{"compound": "4H-SiC", "space_group": "P63mc", "system": "vanadium (V, which isn't a vacancy) on Si's site next to interstitial F, in its lowest form at each charge", "method": "r²SCAN", "remark": "not checked against measurements", "defect relaxation volume for q = 0 [Å³]": 10.7, "formation energy sensitivity to equibiaxial tensile strain in the (001) plane for the defect with charge 0, ∂E_form/∂ε [meV/%]": -289, "strain derivative of the defect formation energy for uniaxial stress along [100] (tensile strain positive), charge state 0, minimum over defect orientations [meV/%]": -120, "maximum ∂E_form/∂ε over orientations, uniaxial tension along [100] with lateral relaxation, charge state 0 [meV/%]": -106}
{"compound": "Rh in place of one W atom in the top plane of the W(110) surface", "method": "BEEF-vdW on rescaled rev-vdW-DF2 geometries", "remark": "the same calculation in rev-vdW-DF2 missed its lab check on pure metals", "substitution energy of Rh for W relative to bulk Rh and bulk W [eV]": -0.51, "ΔE_seg (this site minus the equivalent site at 4.4 Å depth) [eV]": -1.36}
{"compound": "rutile titanium dioxide", "space_group": "P4_2/mnm", "system": "silver incorporated on the titanium sublattice (AgTi), charge 0, spin 1/2, about D2h symmetry, nucleus: Ti with 6 O at 1.90 to 2.01 Å, 3.6 Å from the atom with the most spin, mean of 4 alike", "method": "r²SCAN on HSE06 geometries", "remark": "this charge is never the stable one", "atomic spin population (Voronoi partitioning) [electrons]": 0.015}
{"compound": "low-cristobalite SiO2(101) (single-silanol coverage: 4.9 nm⁻²)", "system": "band of the torsion of OH bonded to Hf (one mode per cell) at the reacting site before the step Hf-O-H* + ZnEt2 → Hf-O-ZnEt* + C2H6 (earlier: HfCl4 binds at O-H and loses Cl as HCl, then H2O replaces the grafted group's Cl with OH, releasing HCl (three times)), in-plane cell area of 1.6 nm²", "method": "PBEsol", "remark": "not checked against measurements; less sure, as it couples to atoms that were held; rough, from few k-points", "infrared intensity per cell, sum of the two in-plane polarizations [km/mol]": 11}
{"compound": "rhombohedral lanthanum aluminate", "system": "strontium–nitrogen complex (SrLa–NO), charge +2, C1 symmetry, further mode above the host's phonon bands: the 2nd highest of 3, largest on an O with 2 Al and 3 La as neighbours", "method": "r²SCAN", "harmonic vibrational frequency [cm^-1]": 856}
{"compound": "the reaction CH3OH* → CH3* + OH* on Ir(111) precovered with 2.9 CH2CHCH2 per nm²", "system": "1.03 nm² cell", "method": "optB88-vdW//rev-vdW-DF2", "remark": "not checked against measurements", "energy change of the surface reaction, each species adsorbed on its own [eV]": -0.11}
{"compound": "gas-phase ligand exchange between WH2Cl4 and BH3 to form WH3Cl3 and BH2Cl", "method": "CCSD(T)//ωB97X-D3(BJ)", "remark": "not checked against measurements", "ΔH of reaction at 298 K [kJ mol⁻¹]": -58.2}
{"compound": "Si0.5Ge0.5(100) 2×1 with a single F bonded to each dimer atom", "system": "etch step F2(g) → F (on a further Ge) + F (on a further Si), with the surface's Ge-Si parted (the first reaction of F2 near the Si-Ge back bond of (*Ge)SiF3; once the site has reacted with 2 F2), near the site: one Ge atom starts bonded to Si at 2.36, Ge at 2.43, Ge at 2.44, Ge at 2.45 Å, 1.22 nm² cell", "method": "transition-state theory on rev-vdW-DF2//r²SCAN+rVV10", "remark": "r2SCAN+rVV10 missed its lab check on barriers; another bond may react more easily; one random arrangement of the alloy; the saddle may be that of another motion", "base-10 logarithm of the forward rate per unoccupied site in s⁻¹, from the gas at 1 Torr, 25 °C": 2.9, "base-10 logarithm of the forward rate per unoccupied site in s⁻¹, from the gas at 1 Torr, 250 °C": 3.1, "base-10 logarithm of the forward rate per unoccupied site in s⁻¹, from the gas at 1 Torr, 600 °C": 3.3}
{"compound": "amorphous In-Zn-O with In:Zn = 5:1", "system": "O atom (neighbours Zn at 2.00 Å (which has 4 O), In at 2.11 Å (5 O), In at 2.19 Å (6 O), In at 2.41 Å (5 O); 3.24 Å from the defect) at an O vacancy (charge 0; the missing O was bonded to 3 In; nearest metals In at 1.7 Å, In at 1.8 Å, In at 2.1 Å, In at 3.5 Å and In at 3.8 Å), broadening = 1 eV, energy calibrated to expt. ZnO peak", "method": "r²SCAN with a full core hole", "remark": "not checked against measurements; a learned potential made the glass; it may ionize in a larger cell", "O K-edge absorption cross section at the 1st of 4 peaks [Mb]": 0.94, "O K-edge absorption cross section at the 2nd of 4 peaks [Mb]": 0.72, "peak absorption cross section σ_peak at the oxygen K edge (3rd peak out of 4) [Mb]": 0.64, "peak absorption cross section σ_peak at the oxygen K edge (4th peak out of 4) [Mb]": 0.39}
{"compound": "surface-hydroxylated m-ZrO2(-111) (4.5 OH_br/nm²)", "system": "surface O atom (bonded to 3 Zr, and to Ta of the adsorbate; 0.9 Å below the adsorbate-free surface's top heavy atom) beside the adsorbed product of the step O-H* + Ta(NtBu)(NEt2)3 → O-Ta(NtBu)(NEt2)2* + HNEt2, 0.75 nm⁻² coverage", "method": "r²SCAN+rVV10", "remark": "the product may have lower forms", "min. O-Zr bond distance [Å]": 2.17, "maximum O–Zr bond length [Å]": 2.36, "surface–adsorbate O–Ta bond length [Å]": 2.14}
{"compound": "theta-Al2O3", "space_group": "C2/m", "system": "vacancy of O, on the O site with 3 Al neighbours at a mean 1.79 Å, net spin 0 μB at charge 0 and 1 μB at charge -1", "method": "HISS + one-dimensional multiphonon theory with HSE06 coupling", "remark": "such values missed their lab check badly, and real capture can be far faster", "direct multiphonon electron capture cross-section at room temperature, charge state 0 [cm²]": 4.9e-16}
{"compound": "uncovered AlN (10-10) crystal face", "system": "etch step *AlCl2 + HCl(g) → *AlCl2-Cl + H (on 1 N), where Cl is shared with Al (HCl splitting its H-Cl bond; once the site has reacted with 2 HCl), simulation cell of 0.93 nm²", "method": "HSE06-D3(BJ)//r²SCAN+rVV10", "remark": "the reference surface relaxed to a lower form; the site starts with other ligands than the equation's", "computed pre-reaction bandgap of the thin slab with surface states [eV]": 3.98, "vacuum-aligned HOMO level of the starting slab [eV]": -7.36, "slab LUMO energy vs. vacuum before the reaction step [eV]": -3.38}
{"compound": "SiI2(CH3)2* fragmentation step giving SiI2CH3* + CH3* on an Cu(111) slab", "method": "rev-vdW-DF2", "remark": "not checked against measurements", "energy change of the surface reaction, each species adsorbed on its own [eV]": 1.09}
{"compound": "reaction Mo((CH3)3CN)2(N(CH3)2)2* → Mo(CH3C(CH2)(CH3)N)((CH3)3CN)(N(CH3)2)2* + H* on Si-terminated tetragonal MoSi2(112) precovered with 19.4 Mo per nm²", "system": "in-plane cell area 1.65 nm²", "method": "r²SCAN+rVV10//rev-vdW-DF2", "remark": "the same calculation in rev-vdW-DF2 missed its lab check on clean surfaces' barriers; an adsorbed state may be short-lived", "activation energy (E_a) relative to the adsorbed reactant state [eV]": 0.64}
{"compound": "TiSi2(C54)(001), rearranged from the bare surface, at 0.6 adsorbed S per nm²", "system": "surface area of 1.57 nm² per cell", "method": "rev-vdW-DF2//r²SCAN+rVV10", "remark": "a rebuilt layer, which a real surface needn't reach", "work function [eV]": 4.62, "work function change relative to the unmodified surface [eV]": 0.03}
{"compound": "Si2N2O", "space_group": "Cmc21", "system": "B on Si's site next to O on N's site, in its lowest form at each charge", "method": "HSE06", "remark": "the supercell may bias an open shell's anisotropy; not checked against measurements", "change in defect formation energy at -1.5% volumetric strain under hydrostatic deformation, charge state +1, Fermi level at the VBM [meV]": -109, "change in defect formation energy at +1.5% volumetric strain under hydrostatic deformation, charge state +1, Fermi level at the VBM [meV]": 96, "formation energy at -2% (001) biaxial strain relative to the unstrained crystal, charge state +1, Fermi level at the valence band maximum [meV]": -264, "formation energy at +2% (001) biaxial strain relative to the unstrained crystal, charge state +1, Fermi level at the valence band maximum [meV]": 132, "change in defect formation energy at -1% strain under uniaxial stress along [100], charge state +1, Fermi level at the VBM [meV]": -66}